Computed values

According to r2SCAN meta-GGA, WAlO4 (Cmmm) (+2.4% biaxial strain in the (010) plane) (remark: without LO-TO splitting) has an ω$_{max}$(Γ) of 840 cm-1.

According to LDA (VWN), IrRhIn2 (Pmmm) has a N(E) within ~0.2 eV of E$_{F}$ of 0.323 states/eV per atom and an average Fermi velocity of 6.386 10⁵ m/s.

According to DD-r2SCANH, sinoite (Si$_{2}$N$_{2}$O) ((100) plane strained biaxially by +1.6%) has a calculated direct band gap of 7.950 eV.

According to evGW0@r2SCAN, Al5P2AsBi2 (I-4m2) (on the lattice of Al5P2AsSb2) has a calculated E$_{g}$ of 1.05 eV.

According to r2SCAN meta-GGA, Ge$_{6}$S$_{2}$Te$_{3}$Se (Cm) (remark: doubtful: it relaxed to a cell whose proportions differ from the given one's by over 8%) has an effective mass of electrons of 0.22 mₑ.

According to r2SCAN+D3(BJ), gittinsite (CaZrSi$_{2}$O$_{7}$) has a static k value of 10.8.

According to r2SCAN meta-GGA, RbPtO$_{6}$I (P312) has a calculated E$_{g}$ of 2.57 eV.

At the r2SCAN-L level, Sr4Ir4AlGaSi2 (I4mm) shows a formation energy from the elements of -0.69 eV atom⁻¹.

According to PET-MAD-S 1.6 (machine-learned potential), Sr$_{4}$Sc$_{4}$In$_{3}$Ga (I4mm) has a V/N of 31.4 A^3/atom.

According to r2SCAN meta-GGA, GeSiO$_{4}$ (Cmmm) (pressurized to 16 GPa) has a V/N of 8.1 A^3/atom.

According to r2SCAN meta-GGA, LuTa$_{2}$Ge$_{2}$ (I4/mmm) has a N(E) within ~0.2 eV of E$_{F}$ of 0.257 states/eV per atom, a free-carrier plasma energy averaged over all directions of 4.231 eV, a free-carrier plasma energy in the ab plane of 4.885 eV, a Drude plasma frequency for light polarized along c of 2.446 eV, a ρ × λ (directional average) of 19.88 10⁻¹⁶ Ω m² and an in-plane ρλ product of 15.86 10⁻¹⁶ Ω m².

At the MACE-MPA-0 (machine-learned potential) level, In$_{2}$Ga$_{5}$Sb$_{7}$ (R3m) shows a V/N of 31.6 A^3/atom.